First-principles data

According to DFT-PBEsol, the (10-11) surface of Li2CaAg2P2 in R-3m (10.9 Å film) has a calculated E_g^dir of 0.308 eV.
At the PET-MAD-S 1.6 (machine-learned potential) level, a neutral Zr vacancy (site 1 of 4) in Zr7CN6 in C2/m (42-atom cell, from the pure elements) shows a formation energy E_f of 3.14 eV.
According to DFT (LDA), a neutral C interstitial in CaBi in P4/mmm (32-atom cell) (remark: doubtful) has a density of states N(E) averaged over approximately E_F ± 0.4 eV of 0.401 states/eV per atom.
According to MACE-MPA-0 (machine-learned potential), a neutral C vacancy (site 3 of 4) in W3MoC2 in P2/m (36-atom cell, from the pure elements) has a formation energy E_f of 1.11 eV.
According to DFT-r2SCAN, AlInScY in P4mm has a unit-cell parameter a of 3.558 Å and a c-axis lattice parameter of 7.208 Å.
At the DFT-r2SCAN level, a neutral Ir monovacancy (next to 9 Ir and 3 Zn) in ZnIr₃ in P-6m2 (supercell size: 36 atoms, chemical potential limit: Ir-rich) shows a formation energy E_f of 1.61 eV.
At the MACE-MPA-0 (machine-learned potential) level, Al₃YLa₄O₁₂ in P-1 shows a shear modulus (VRH average) of 83.62 GPa, a Young's modulus E in the Hill approximation of 213.4 GPa, a maximum phonon frequency at Γ (simulation cell) of 703.3 cm^-1, a ΔE_mix vs. Pnma LaYO₃ and Pnma LaAlO₃ of 66.01 meV/atom, a VRH Poisson's ratio of 0.276 and a longitudinal wave velocity of the polycrystalline aggregate of 6.605 km/s.
At the TASK level, the (10-10) surface of beta-polonium (8.2 Å thick film) shows a work function Φ of 4.12 eV.